crystal & method & remark & formation energy when neutral (from hcp Ru, H2 gas and bcc W) [eV] \\
\hline
Ru on W's site beside an adatom of H in free-standing monolayer 2H-WS2 & rev-vdW-DF2 & not checked against measurements & 3.12 \\